First-principles data

DD-PBE0 gives interstitial H in a-InGaZnO4 at a reduced density of 5.24 g/cm³ (EF = E_CBM, μ = ½E(H2)) (remark: a learned potential made the glass; not checked against measurements) a sample-to-sample standard deviation of the lowest-energy-site formation energy, charge state +1 of 0.17 eV and a sample-to-sample standard deviation of the defect formation energy at the lowest-energy site (q = -1, only hydride configurations counted at q = -1) of 0.23 eV.